Calculated properties

Calculations on thermally activated (plasma-free) ALD of NiSi on NiSi(111) exposing both Ni and Si, half-cycles in the order NiCl2, SiH3N(CH3)2 (doses: 10 Pa for 2 s then 100 Pa for 10 s, with 5 s purges) with a mean-field microkinetic model on r2SCAN+rVV10//rev-vdW-DF2 (worse than guessing on published processes) (remark: this model missed its lab check; growth from the precursor alone may be false; some by-products' volatility is assumed; saturation is unsure, as dense layers rebuild the surface; self-limited growth, off the film's composition, with solid C favoured) yield a net Ni loading per cycle at T = 200 °C of 3.3 atoms/nm² and a net Si loading per cycle at T = 200 °C of 6.7 atoms/nm².